DFT results

RhMn2C [P63/mmc] by r²SCAN -> E_form -0.12 eV per atom
Al3MnY2 [R-3m] by r²SCAN -> highest magnetic moment on any atom 3.73 Bohr magnetons, saturation magnetisation μ_0M_s 0.34 T, spin polarization ratio at the Fermi energy (absolute value) 35 %, energy of the lowest non-ferromagnetic order relative to the ferromagnetic state 7 meV per magnetic atom